{"formula": "LaZnSn", "sg": "P63/mmc", "case": "electrons", "xc": "r2SCAN + spin-orbit coupling", "remark": "The undoped crystal's own electrons and holes change the coefficient by 10 μV/K or more up to 10²¹ per cm³ at 300 K, up to 10²¹ at 600 K and up to 10²¹ at 900 K, and the second set's often at heavier doping and lower temperature too. Those values hang on the overlap, and on giving electrons and holes the same relaxation time. r2SCAN can close a real gap. HSE06 gives these bands no gap", "thermopower S with 1e+21 carriers/cm³ at 300 K [μV/K]": -19}
{"formula": "InTeSe3", "sg": "P21/m", "case": "holes", "xc": "HSE06 + spin-orbit coupling", "thermopower S with 1e+20 carriers/cm³ at 300 K [μV/K]": 3}
{"formula": "Si2Te", "sg": "Cmcm", "case": "holes", "xc": "HSE06 + spin-orbit coupling", "thermopower S with 1e+18 carriers/cm³ at 300 K [μV/K]": 1}
{"formula": "monoclinic SrSb2", "sg": "No. 11", "case": "conduction-band electrons", "xc": "r2SCAN + spin-orbit coupling", "remark": "The undoped crystal's own electrons and holes change the coefficient by 10 μV/K or more up to 10¹⁹ per cm³ at 300 K, up to 10²⁰ at 600 K and up to 10²⁰ at 900 K, and the second set's often at heavier doping and lower temperature too. Those values hang on the gap, and on giving electrons and holes the same relaxation time. r2SCAN usually makes a gap too narrow", "thermopower S with 1e+18 carriers/cm³ at 300 K [μV/K]": -25}